Computed values

DFT-r2SCAN run on BaSrCa4P4 in C2/m finished: volume = 29.8 Å³ per atom
DFT-r2SCAN run on Ca3SnPb2Te6 in C2/m finished: volume = 33.4 Å³ per atom